the Cl_O defect in amorphous InGaZnO4 with a low mass density of 5.53 g cm⁻³ (site mean) was studied in HSE06 (remark: a learned potential made the glass; not checked against measurements; the sites that gave a value needn't be typical), where its reaction energy for filling the oxygen vacancy with ½Cl2 (charge state 0 → +1, Fermi level at the CBM, negative if favorable) equals -1.62 eV and its reaction energy for filling the oxygen vacancy with ½Cl2 (charge state +2 → +1, Fermi level at the CBM, negative if favorable) equals -1.85 eV.
N on O's site in amorphous In-Ga-Zn oxide (In:Ga:Zn = 1:3:2) (at an O site originally bonded to Ga at 1.84 Å, Zn at 1.98 Å, Ga at 2.01 Å, Zn at 2.16 Å) was studied in HSE06 (remark: a learned potential made the glass; not checked against measurements, and a related check on crystals missed; one site in one model), where its reaction energy for filling the oxygen vacancy with ½N2 (charge state 0 → -1, Fermi level at the CBM, negative if favorable) equals -0.52 eV and its reaction energy for filling the oxygen vacancy with ½N2 (charge state +2 → -1, Fermi level at the CBM, negative if favorable) equals -0.63 eV.